{"compound": "LaMn2Si2", "space_group": "I4/mmm, No. 139", "system": "double counting: fixed, kelvin: 600", "method": "r²SCAN+DMFT at 600 K with a fixed double counting, paramagnetic", "paramagnetic DMFT band gap [eV]": 0.0, "largest long-lived local moment along one axis in paramagnetic DMFT [μB]": 2.66, "largest DMFT instantaneous local moment m_inst along the spin quantisation axis [μB]": 3.08}